Computed values

ZrSiO4 (I41/amd), P on Si's site next to a vacancy of O, charge 0, spin 1/2, about Cs symmetry, nucleus: Zr with 7 O at 2.15 to 2.29 Å, with the most spin by r²SCAN on HSE06 geometries (remark: hardly checked against measurements for such a metal; much of the isotropic part may be the PAW potential's error; the isotropic part is numerically unsure by about 3 MHz; the orbital term is left out, and may be large; the isotropic part lacks core polarization; in a test radical the isotropic part was over 25% off the all-electron value) -> isotropic ⁹¹Zr hyperfine coupling a 31.3 MHz
Si0.5Ge0.5(100), with OH on each dimer's Si and H on its Ge, on alternate sides of the row, Cl atom (in Cl3Si; bonded to Si; one of 3 alike) of reacted SiHCl3 (split into Cl3HOSi (with OH from the slab, with no bond to the surface) and H (on Si)), coverage 0.82 per nm² by r²SCAN ΔSCF on r²SCAN+rVV10 geometries (remark: its lab check passed, but had no case like this; one random arrangement of the alloy; other products may be lower) -> core-level Cl 2p3/2 binding energy (from the vacuum level of the adsorbate-free surface, calibrated to one measured line) 204.92 eV
Zr adatom on Ir(100) by PBEsol (remark: the same calculation in r2SCAN+rVV10 missed its lab check on metal adatoms) -> adsorption energy from the free atom (negative if bound) -9.250 eV
H-covered Ge(001)-2×1, reaction Cl(g) + H* → HCl(g) (abstraction by a radical) at a surface Ge atom, lateral cell area of 2.56 nm² by HSE06-D3(BJ)//r²SCAN+rVV10 with a ωB97M-V cluster correction (remark: not checked against measurements; an electron probably moves on adsorption; other bonds change too; the surface has already gained unpaired spins) -> adsorption energy before reaction (negative if bound) -1.76 eV
sixfold-coordinated site on GaF3(01-12), reaction Ga* + F* + SiBr4(g) → GaBr* + SiFBr3(g) at a top Ga atom (originally bonded to 6 F), A = 2.01 nm² per surface cell by HSE06-D3(BJ)//r²SCAN+rVV10 (remark: not checked against measurements) -> reaction energy of the ligand's uptake -0.86 eV
alpha-GaN, pair made of the gallium vacancy and aluminum incorporated on the gallium sublattice, charge -2, C1 symmetry, atom: the defect's Al, with 4 N as neighbours by r2SCAN -> single-atom (Einstein) wavenumber (stiffest axis, with all other atoms held) 521 cm-1, single-atom (Einstein) wavenumber (middle axis, with all other atoms held) 452 cm-1, single-atom (Einstein) wavenumber (softest axis, with all other atoms held) 428 cm-1
Mg at the Σ11 (332)[1-10] symmetric tilt grain boundary in fcc Cu, substituting for Cu, 3.34 solute atoms per nm² by r2SCAN -> shortest Mg-Mg distance 2.53 Å, shortest Mg-Cu distance 2.64 Å, Bader charge of the Mg solute 1.51 e, expansion normal to the boundary, relative to the clean one 0.11 Å
hydroxylated α-cristobalite SiO2(101) (single silanols, 4.9 OH/nm²), band of the antisymmetric deformation of CH3 bonded to C (4 modes per cell) at the reacting site after the step O-SiMe3* + AlMe2(OiPr) → O-AlMe(OiPr)* + SiMe4 (earlier: SiMe3(NMe2) binds at O-H and loses NMe2 as HNMe2), A_cell = 1.6 nm² by r²SCAN+rVV10 (remark: such values missed their lab check in r2SCAN+rVV10; the product may have lower forms) -> harmonic wavenumber (intensity-weighted mean) 1482 cm-1, harmonic wavenumber with D in place of H 1064 cm-1
Co (Fm-3m), Ar trapped at a vacancy, ferromagnetic, Ar next to 12 Co, including the vacancy's formation, Ar taken from Ar gas by r²SCAN on rescaled RPBE geometries (remark: not checked against measurements; this functional tends to overestimate metals' moments) -> solution energy (without zero-point energy) 8.14 eV, solution energy (with zero-point energy from RPBE) 8.16 eV
SiHCl3* → SiCl3* + H* on tetragonal WSi2(112), Si-terminated, 4.0 N(CH3)2 nm⁻² precoverage, lateral cell area: 1.24 nm² by RPBE//rev-vdW-DF2 (remark: the barrier may be too low, as DFT didn't follow the whole path) -> energy of the transition state relative to the gas-phase reactant 1.55 eV
amorphous In-Ga-Zn oxide (In:Ga:Zn = 2:1:3), O atom (bonded to 1 In, 1 Ga and 2 Zn; 2.80 Å from the defect) at an O vacancy holding one H (charge +1; as H on metal; the missing O was bonded to 2 In and 2 Zn; nearest metals Zn at 2.0 Å, In at 2.3 Å, In at 2.3 Å, Zn at 3.0 Å and Zn at 3.1 Å) by r2SCAN (remark: such values missed their lab check; a learned potential made the glass) -> quadrupole coupling C_Q of ¹⁷O 2.65 MHz, field-gradient asymmetry η 0.40
AlF3 adsorbed on Al-terminated NiAl(100) by RPBE//rev-vdW-DF2 (remark: the same calculation in rev-vdW-DF2 missed its lab check on binding energies) -> harmonic free energy of adsorption at 10 Pa (200 °C) -0.82 eV, harmonic free energy of adsorption at 10 Pa (300 °C) -0.57 eV, harmonic free energy of adsorption at 10 Pa (400 °C) -0.32 eV
a-In–Ga–Zn–O with cation ratio In:Ga:Zn = 5:1:6, Zn atom (bonded to 4 O at 1.96 to 2.06 Å), quenched sample no. 6, free of defects by HSE06 on r²SCAN geometries (remark: such values missed their lab check; a learned potential made the glass) -> quadrupole coupling C_Q of ⁶⁷Zn 21.1 MHz
reaction Al(N(CH3)2)Cl* → AlCl* + N(CH3)2* on Al/Cu-terminated η2-CuAl(001) (axes b < c < a) by harmonic transition-state theory on rev-vdW-DF2 (remark: this method missed its lab check on barriers) -> log10 of the forward rate constant in s⁻¹ (200 °C) 1.0, log10 of the forward rate constant in s⁻¹ (300 °C) 3.3, log10 of the forward rate constant in s⁻¹ (400 °C) 4.9, log10 of the backward rate constant in s⁻¹ (300 °C, per site at unit coverages) 8.1
a single Sn adatom at a B step (with a triangular microfacet) of Au(111) by transition-state theory on PBEsol with r²SCAN+rVV10's prefactor (remark: the same calculation in r2SCAN+rVV10 missed its lab check on barriers) -> rate per path of hopping on the terrace (25 °C) 2.8e+10 s⁻¹, rate per path of hopping on the terrace (100 °C) 6.5e+10 s⁻¹
C_O-H complex near the a-Al2O3/a-InGaZn4O7 interface, 0.3 angstroms inside the Al2O3 (amorphous) from interface 1 by HSE06 (remark: one site in one model; this method missed its lab check) -> isotropic C-13 hyperfine coupling of the atom with the most spin (charge state +2) 60.9 MHz